Calculated properties

CaNiRuGa2 (I-4m2); DFT-r2SCAN; V_zz at the Ca nucleus -2.90 ×10²¹ V/m²; η_Q(Ca) 0.00; magnitude of the Ca quadrupole coupling constant 2.86 MHz; highest-frequency Ca NQR line 0.613 MHz; V_zz at the Ni nucleus 1.41 ×10²¹ V/m²; η_Q(Ni) 0.00